First-principles data

Compound  Symmetry  System  Functional  Remark  min. Mo-C distance at max. stress (neighbors defined at zero strain) [angstrom]  Maximum Mo–C bond length at peak stress (bonds as defined in the unstrained crystal) [angstrom]
dimolybdenum carbide  Pbcn  ζ-Fe2N-type structure, axes a < c < b, in tension along [010], other stresses relaxed  r²SCAN  past the first instability in r2SCAN  2.02  2.27